Task: estimate the HSE06 ΔSCF on r2SCAN+rVV10 geometries result for a surface Si atom (bonded to 3 Si, and to In of the adsorbate; 0.4 Å below the adsorbate-free surface's top heavy atom; one of 2 alike) beside reacted InCl3 (split into In (on Si) and 3 × Cl (on Si)) on clean Si(100)-p(2×2) with buckled dimers (coverage 0.85 × 10¹⁴ cm⁻²) (remark: its lab check passed, but had no case like this; other products may be lower).
Answer: Si 2p3/2 XPS binding energy referred to the vacuum level of the surface before adsorption and calibrated to a single measured peak 104.43 eV and Si 2p3/2 binding energy shift relative to the substrate peak 0.13 eV

Q: What does HSE06 ΔSCF on r2SCAN+rVV10 geometries give for a surface Si atom (bonded to 3 O, and to C of the adsorbate; 1.2 Å below the adsorbate-free surface's top heavy atom) beside reacted C2H4 (inserted into a surface Si-O bond) on am-SiO2 with a surface OH concentration of 4.1 per nm² (coverage 0.69 × 10¹⁴ cm⁻²) (remark: its lab check passed, but had no case like this; one small patch, and a learned potential made the glass; the surface is metastable, as it has a lower form; other products may be lower)?
A: The Si 2p3/2 XPS binding energy referred to the vacuum level of the surface before adsorption and calibrated to a single measured peak is 108.37 eV and the Si 2p3/2 binding energy shift relative to the substrate peak is -0.54 eV.